formula & space group & theory & remark & energy of mixing from SnGeSe2 and PbGeSe2 in the Pmn21 structure [meV/atom] \\
\hline
SnPbGe$_{2}$Se$_{4}$ & #6 & DFT (LDA) & doubtful: the cell and its end members may not have kept one structure & 3.792 \\